Simulation summary

| Formula | Symmetry | Case | Method | Remark | Maximum zone-center phonon frequency (no LO-TO splitting) [cm-1] |
|---|---|---|---|---|---|
| BiAsSe | #12 | at 1.5 GPa | r²SCAN+D3(BJ) | without LO-TO splitting | 221 |
| L12 TiAl₃ | - | - | PBEsol | without LO-TO splitting | 352 |